Simulation summary

crystal, symmetry, theory, result
LaNi₂Si₂, P4/nmm, r²SCAN, colour CIELAB (L*) 72; colour CIELAB (a*) -1; colour CIELAB (b*) 3; colour CIELAB (C*) 4
Cs₃Li₂NpBr₉, P3̄m1, r2SCAN+U, volume 35 Å³ per atom
Co₄AlSe₈, F4̄3m, r²SCAN, colour CIELAB (L*) 70; colour CIELAB (a*) 0.00; colour CIELAB (b*) 7; colour CIELAB (C*) 7
PdAg3, Pmmn, r²SCAN, nearest neighbours (Ag–Ag) 2.83 Å; nearest neighbours (Pd–Ag) 2.85 Å
Sr3Mg3Ag8, Immm, r²SCAN, permittivity at 633 nm (ε1) -16; permittivity at 633 nm (ε2) 9.4
Mg₄ReN₅, I4, r2SCAN shifted to the HSE06 gap, refractive index at long wavelengths 2.90; electronic permittivity 8.43; refractive index at 589 nm 3.45; birefringence at long wavelengths 0.455; birefringence at 589 nm 0.908; onset of direct absorption at 1 per μm 2.34 eV
ScCoNiSn, F4̄3m, r²SCAN, "sizes of spin moments (with spin-orbit coupling, Co) 1.58 μB; sizes of spin moments (with spin-orbit coupling, Ni) 0.57 μB; net spin moment (with spin-orbit coupling) 1.97 μB per formula unit"
Eu₆SeO₁₂, R3̄, r²SCAN, mean electron effective mass 6.70 electron masses
LiBiMo2O8, I-4, r2SCAN shifted to the HSE06 gap + SOC, refractive index at long wavelengths 2.31; electronic permittivity 5.36; refractive index at 589 nm 2.42; birefringence at long wavelengths 0.102; birefringence at 589 nm 0.128; Abbe number 16
Ba7Ga4As9, Pmmn, r2SCAN+rVV10, nearest neighbours (Ga–As) 2.42 Å; nearest neighbours (Ba–As) 3.08 Å
FeCr₂O₈(NO₂), C2/m, r2SCAN+U+rVV10, hole mass (along b) 2.1 m_e; hole mass (along a) 3.6 m_e; hole mass (normal to the ab plane) 39 m_e
C₁₃SbN₂H₁₁Br₂, Cm, HSE, calculated band gap 2.9 eV